First-principles data

Compound  Space group  Functional  Calculated band gap [eV]
orthorhombic ordered In0.8Al0.2P0.8Sb0.2  Imm2, No. 44  r²SCAN+rVV10  0.67